Simulation summary

H atom in an interstitial position near the boundary between orthorhombic Hf0.5Zr0.5O2(100) and amorphous SiO2, 1.8 Å into the amorphous SiO2 from interface 1, bonded to 1 O at charge +1, bonded to 1 Si at charge -1; TASK (remark: one site in one model; a metastable level in HSE06; the H stays a proton, with its electrons on the stack's own atoms; its depth differs with its charge; the same calculation in HSE06 missed its lab check); position of the +1/0 level above the valence-band top of orthorhombic Hf0.5Zr0.5O2: 5.05 eV; position of the 0/-1 level above the valence-band top of orthorhombic Hf0.5Zr0.5O2: 1.83 eV